Simulation summary

the aqueous cleavage of the Ge-F bond of [GeF5-F]²⁻ by water (helped by HF), 3 further explicit waters, etchant at 1 mol/L, dissociative path | ωB97M-V/C-PCM//B3LYP-D4 (remark: this method missed its lab check; no saddle was found, so a constrained structure stands in for it; continuum solvation is poor at so high a charge) | G_rel(TS2) at 25 °C (Ge–O bond making, isolated reactants = 0): 86.6 kJ mol⁻¹
hexagonal La2O3 (P-3m1), interstitial H next to interstitial H, charge +2, at a 4-fold site of O, C1 but nearly Cs symmetry | HSE06 at r2SCAN's lattice | 2nd shortest H–O bond length at the defect: 0.984 Å | hydrogen–oxygen contact distance to the closest acceptor in front of one of the two defect H atoms: 1.685 Å | length of the shortest H–O bond at the defect center: 0.983 Å | H···O separation between the other hydrogen of the defect's pair and the closest acceptor it faces: 1.699 Å